Computed values

Rb2Cd3In (Pmma) / DFT-r2SCAN / spin polarisation of the current, negative for the minority spin 0.00 % / lowest plasma frequency of any direction 2.90 eV / highest plasma frequency of any direction 3.66 eV / resistivity times mean free path 30.2 10⁻¹⁶ Ω m² / resistivity times mean free path, along the best axis 22.9 10⁻¹⁶ Ω m² / resistivity times mean free path, along the worst axis 36.8 10⁻¹⁶ Ω m²
Sc2Co3Si (P63/mmc) / DFT-r2SCAN / spin polarisation of the current, negative for the minority spin 0.00 % / lowest plasma frequency of any direction 1.59 eV / highest plasma frequency of any direction 2.94 eV / resistivity times mean free path 21.9 10⁻¹⁶ Ω m² / resistivity times mean free path, along the best axis 11.8 10⁻¹⁶ Ω m² / resistivity times mean free path, along the worst axis 37.9 10⁻¹⁶ Ω m²
Hf4C3Sb (P6_3/mmc) / DFT-r2SCAN / spin polarisation of the current, negative for the minority spin 0.00 % / lowest plasma frequency of any direction 2.75 eV / highest plasma frequency of any direction 4.90 eV / resistivity times mean free path 19.9 10⁻¹⁶ Ω m² / resistivity times mean free path, along the best axis 16.0 10⁻¹⁶ Ω m² / resistivity times mean free path, along the worst axis 38.8 10⁻¹⁶ Ω m²
Ti3MoC4 (R-3m) / DFT-r2SCAN / spin polarisation of the current, negative for the minority spin 0.00 % / lowest plasma frequency of any direction 3.89 eV / highest plasma frequency of any direction 4.06 eV / resistivity times mean free path 16.6 10⁻¹⁶ Ω m² / resistivity times mean free path, along the best axis 15.7 10⁻¹⁶ Ω m² / resistivity times mean free path, along the worst axis 18.7 10⁻¹⁶ Ω m²
LiTa2Se4 (P-3m1) / r2SCAN+rVV10 / spin polarisation of the current, negative for the minority spin 0.00 % / root-mean-square Fermi velocity 3.40 10⁵ m/s / lowest plasma frequency of any direction 0.83 eV / resistivity times mean free path 27.0 10⁻¹⁶ Ω m² / resistivity times mean free path, along the best axis 18.8 10⁻¹⁶ Ω m² / resistivity times mean free path, along the worst axis 207.4 10⁻¹⁶ Ω m²
BaScPd2 (Pmmn) / r2SCAN+rVV10 / spin polarisation of the current, negative for the minority spin 0.00 % / root-mean-square Fermi velocity 4.11 10⁵ m/s / lowest plasma frequency of any direction 2.48 eV / resistivity times mean free path 22.6 10⁻¹⁶ Ω m² / resistivity times mean free path, along the best axis 16.2 10⁻¹⁶ Ω m² / resistivity times mean free path, along the worst axis 35.3 10⁻¹⁶ Ω m²
V5Al2C3 (R-3m) / DFT-r2SCAN / spin polarisation of the current, negative for the minority spin 0.00 % / lowest plasma frequency of any direction 1.28 eV / highest plasma frequency of any direction 4.12 eV / resistivity times mean free path 15.5 10⁻¹⁶ Ω m² / resistivity times mean free path, along the best axis 11.2 10⁻¹⁶ Ω m² / resistivity times mean free path, along the worst axis 69.2 10⁻¹⁶ Ω m²
Na2Sr4N (I4_1/amd) / DFT-r2SCAN / spin polarisation of the current, negative for the minority spin 0.00 % / lowest plasma frequency of any direction 1.97 eV / highest plasma frequency of any direction 2.47 eV / resistivity times mean free path 35.9 10⁻¹⁶ Ω m² / resistivity times mean free path, along the best axis 31.0 10⁻¹⁶ Ω m² / resistivity times mean free path, along the worst axis 52.3 10⁻¹⁶ Ω m²
Ti4NbIn3 (P4/mmm) / DFT-r2SCAN / spin polarisation of the current, negative for the minority spin 0.00 % / lowest plasma frequency of any direction 1.88 eV / highest plasma frequency of any direction 2.20 eV / resistivity times mean free path 33.4 10⁻¹⁶ Ω m² / resistivity times mean free path, along the best axis 27.0 10⁻¹⁶ Ω m² / resistivity times mean free path, along the worst axis 37.9 10⁻¹⁶ Ω m²
Sr2CuGa (R3m) / DFT-r2SCAN / spin polarisation of the current, negative for the minority spin 18 % / lowest plasma frequency of any direction 2.87 eV / highest plasma frequency of any direction 3.34 eV / resistivity times mean free path 26.2 10⁻¹⁶ Ω m² / resistivity times mean free path, along the best axis 25.4 10⁻¹⁶ Ω m² / resistivity times mean free path, along the worst axis 27.9 10⁻¹⁶ Ω m²
InSb4Te7 (P-3m1) / r2SCAN+rVV10 / spin polarisation of the current, negative for the minority spin 0.00 % / root-mean-square Fermi velocity 3.14 10⁵ m/s / lowest plasma frequency of any direction 0.87 eV / resistivity times mean free path 78.2 10⁻¹⁶ Ω m² / resistivity times mean free path, along the best axis 61.0 10⁻¹⁶ Ω m² / resistivity times mean free path, along the worst axis 178.4 10⁻¹⁶ Ω m²
In2SbTe (P4/mmm) / DFT-r2SCAN / spin polarisation of the current, negative for the minority spin 0.00 % / lowest plasma frequency of any direction 5.68 eV / highest plasma frequency of any direction 6.03 eV / resistivity times mean free path 16.4 10⁻¹⁶ Ω m² / resistivity times mean free path, along the best axis 15.4 10⁻¹⁶ Ω m² / resistivity times mean free path, along the worst axis 18.9 10⁻¹⁶ Ω m²
Ta5Ga2As (Fmmm) / r2SCAN+rVV10 / spin polarisation of the current, negative for the minority spin 0.00 % / root-mean-square Fermi velocity 3.07 10⁵ m/s / lowest plasma frequency of any direction 2.24 eV / resistivity times mean free path 19.7 10⁻¹⁶ Ω m² / resistivity times mean free path, along the best axis 15.6 10⁻¹⁶ Ω m² / resistivity times mean free path, along the worst axis 28.9 10⁻¹⁶ Ω m²
KSrNb2O6 (P4/mmm) / DFT-r2SCAN / spin polarisation of the current, negative for the minority spin 0.00 % / lowest plasma frequency of any direction 3.79 eV / highest plasma frequency of any direction 3.89 eV / resistivity times mean free path 21.0 10⁻¹⁶ Ω m² / resistivity times mean free path, along the best axis 20.3 10⁻¹⁶ Ω m² / resistivity times mean free path, along the worst axis 21.4 10⁻¹⁶ Ω m²
CuRh2Se4 (Fd-3m) / DFT-r2SCAN / spin polarisation of the current, negative for the minority spin 0.00 % / lowest plasma frequency of any direction 1.91 eV / highest plasma frequency of any direction 1.91 eV / resistivity times mean free path 27.0 10⁻¹⁶ Ω m² / resistivity times mean free path, along the best axis 27.0 10⁻¹⁶ Ω m² / resistivity times mean free path, along the worst axis 27.0 10⁻¹⁶ Ω m²
Y4As3S (I4/mmm) / r2SCAN+rVV10 / spin polarisation of the current, negative for the minority spin 0.00 % / root-mean-square Fermi velocity 8.18 10⁵ m/s / lowest plasma frequency of any direction 3.74 eV / resistivity times mean free path 27.1 10⁻¹⁶ Ω m² / resistivity times mean free path, along the best axis 26.0 10⁻¹⁶ Ω m² / resistivity times mean free path, along the worst axis 29.6 10⁻¹⁶ Ω m²